Computed values

m-HfO$_{2}$, nearest-neighbor $\mathrm{Zr_{Hf}}$–$\mathrm{V_{O}}$ pair, O site surrounded by 3 Hf atoms averaging 2.08 Å away, m$_{tot}$(q = +2) = 0 μB, m$_{tot}$(q = +1) = 1 μB
functional: DD-r2SCAN + one-dimensional multiphonon theory with HSE06 coupling
remark: from an extrapolated curve; other routes probably dominate; such values missed their lab check badly, and real capture can be far faster
direct multiphonon-emission cross section for conduction-band electron capture at room temperature, q = +2: 2e-19 cm²

Hf2Ni2Sn in P4/mbm
functional: HSE06 hybrid DFT
remark: not checked against measurements; the lattice has imaginary phonons at 295 K in one or more functionals
Sharvin conductance per unit area through the (001) plane: 0.686 ×10¹⁵ S/m²
Sharvin conductance per unit area through the (100) plane: 0.219 ×10¹⁵ S/m²
Sharvin conductance per unit area through the (110) plane: 0.213 ×10¹⁵ S/m²
Sharvin conductance per unit area through the (101) plane: 0.633 ×10¹⁵ S/m²
Sharvin conductance per unit area through the (111) plane: 0.592 ×10¹⁵ S/m²
ballistic conductance per area, mean over all planes: 0.418 ×10¹⁵ S/m²